Simulation summary

| Compound | Space group | Functional | Calculated minimum direct energy gap [eV] |
|---|---|---|---|
| Mg2Sb2O7 | Fd-3m, No. 227 | HSE06 | 3.19 |